Computed values

| formula | space group | case | method | remark | principal ²⁹Si hyperfine value (smallest in size) [MHz] | principal ²⁹Si hyperfine value (middle in size) [MHz] | principal ²⁹Si hyperfine value (largest in size) [MHz] |
|---|---|---|---|---|---|---|---|
| diamond cubic Si | Fd-3m | As on Si's site next to interstitial N, charge +1, spin 1/2, about C1 symmetry, nucleus: Si with 1 N at 1.74 Å, 2 Si at 2.33 to 2.46 Å and 1 As at 2.40 Å, 2.98 Å from the atom with the most spin | hybrid DFT (HSE06) | this charge is never the stable one; the isotropic part lacks core polarization | -76.5 | -77.3 | -80.4 |